Calculated properties

[r2SCAN meta-GGA] Li2Fe11Pd3N4 in Pmmm: magnetic moment per atom = 1.58 μB/atom